SiH₂Cl₂(ads) → SiH₂Cl(ads) + Cl(ads) on iPr-amd-precovered (1.3 nm⁻²) Ni/Si-terminated NiSi(111), 1.54 nm² cell, iPr-amd: N,N'-diisopropylacetamidinate by harmonic transition-state theory on RPBE//rev-vdW-DF2 → common logarithm of the rate constant of the back reaction in s⁻¹ per site, at 300 °C and unit coverages -2.4, common logarithm of the reaction probability per surface collision from the gas phase at 300 °C, layer blocking not included -15.0
the reaction CH3CH2I* → CH3CHI* + H* on Mo(110) precovered with 5.3 I per nm², 1.12 nm² cell by harmonic transition-state theory on RPBE//rev-vdW-DF2 (remark: the layer rearranges into a higher form than its reference, and a lower one may exist; the barrier may be too high, as the path starts above the reactants' lowest state) → common logarithm of the rate constant of the back reaction in s⁻¹ per site, at 300 °C and unit coverages 7.4
reaction N2H4* → 2 NH2* on Rh(211) precovered with 1.7 hfac per nm², 1.78 nm² cell, hfac: hexafluoroacetylacetonate by harmonic transition-state theory on r²SCAN+rVV10//rev-vdW-DF2 (remark: the same calculation in rev-vdW-DF2 missed its lab check on clean surfaces' barriers; the layer has a lower arrangement that the search missed; the search may have missed a lower arrangement of the layer; the slab's lower magnetic state isn't used) → common logarithm of the rate constant of the back reaction in s⁻¹ per site, at 300 °C and unit coverages -7.8